Compound	Symmetry	System	Theory	Remark	Computed band gap [eV]
Au₂ZnSnTe₄	I4̄2m, #121	sheared by +1.12% between the [110] and [001] axes	PBEsol	-	0.00
HfZrSe₄	-	ultrathin sheet, uniaxial strain of +3% parallel to the shortest primitive vector	HSE06	-	1.10
Cu₃VSe₂S₂	Cmm2, #35	(010) biaxial strain, ε = -1.2%	r²SCAN	-	1.00
MgZnSiO₄	C2/m, #12	ε_[010] = -3%, uniaxial	GLLB-SC	-	6.03
InGa₃P₃Sb	Pmm2, #25	-	PBEsol	-	0.00
Mo4S4SeTe3	Pm	-	HSE06	-	1.27
LiBiHf2O6	P4/mmm	-	HSE06@PBE	-	3.29
RbAu₃O₂	P3̄m1, #164	-	LDA	-	1.72
CoNiSi2	Pmn21	+1% biaxial strain in the (001) plane	PBEsol	-	0.00
In₄Ga₄SSe₇	P3m1, #156	(0001) biaxial strain, ε = -1.5%	HSE06@PBE	-	1.50
barium iron niobate	P4/mmm, #123	ε_[001] = +2.4%, uniaxial	AM05+U	not the ground state	0.00
MgCd₂S₂Se	P3m1, #156	-	HSE06@PBE	-	1.99
LiBeAs	P6₃/mmc, #194	lattice fixed to that of LiBeSb	PBEsol+D3	-	1.45
damiaoite (PtIn₂)	-	at 4 gigapascals	LDA	-	0.00
CaTiN₂	P6̄m2, #187	-	LDA	-	0.00
TiWAl₆	P4/mmm, #123	(001) biaxial strain, ε = -0.8%	PW91	-	0.00